Calculations on a free-standing (111) slab of monoclinic (P21/c) HfO2 with 8 cation layers (nothing adsorbed on either face) with r2SCAN on r2SCAN+rVV10 geometries (remark: not checked against measurements) yield a γ_surf (mean of both faces) of 1.49 J m-2, a ΔE_tot w.r.t. the bulk P21/c phase of 281.7 meV per cation and an absolute electrostatic potential energy difference between the vacuum regions on either side of the slab of 0.00 eV.

With DFT-PBEsol, we obtain for interstitial Zn in α-quartz SiO2 in P3221 (in the lowest form on its migration path) (remark: a rival form or path lies close; not checked against measurements) a defect relaxation volume for q = 0 of 26.5 Å3.

With RPBE, we obtain for O at the asymmetric 31° grain boundary (-5 -3 4)/(-3 2 1) in θ-CuAl2 (lowest configuration found in the search, areal density 1.81 solute atoms/nm²) (remark: not checked against measurements) a ⟨E_seg⟩ per solute atom (from its most stable bulk CuAl2 site, negative if bound) of -0.25 eV.

With TASK on r2SCAN geometries, we obtain for Ge:Tl (Fd-3m, [Tl] = 3.4×10²⁰ cm⁻³, 0.781% of Ge sites) (periodically doped with neutral impurities, r2SCAN cell parameters from before doping, excluding SOC, CB edge read at the L point) (remark: not checked against measurements) a hole Fermi energy (Ev − EF) with the acceptors replaced by host atoms and their holes compensated by jellium of 0.235 eV.